Calculated properties

At the r2SCAN meta-GGA level, tetragonal LuCo<sub>2</sub>B<sub>2</sub> (#139) shows a share of sunlight that a flat surface absorbs of 46 %, a plasmonic quality −ε1/ε2 at 633 nm of 0.00, a reflectance at 633 nm of 49 %, a transmittance of daylight through a film 10 nm thick of 30 %, a contrast of the reflectance between polarisations at 633 nm of 4 points and a ratio of the second-greatest to the greatest of the three principal plasma energies of 0.78. According to DFT (PBEsol), orthorhombic Hf<sub>3</sub>NbTc<sub>2</sub>Ge<sub>3</sub> (#38) has a volume of 16.6 Å³ per atom. At the r2SCAN meta-GGA level, cubic CO<sub>2</sub> (carbon dioxide) (#205) shows a formation energy of -1.36 eV per atom. According to r2SCAN meta-GGA, orthorhombic AuICl<sub>2</sub> (#20) has a field gradient Vzz at Cl of 32.52 10²¹ V/m², an asymmetry η of the gradient at Cl of 0.07, a quadrupole resonance frequency of ³⁵Cl of 32.15 MHz and a quadrupole coupling of ³⁵Cl of 64.25 MHz.